First-principles data

## AgBr6MnNa2 [P1]
r2SCAN+U+rVV10 results
magnetic moment: 0.40 μB/atom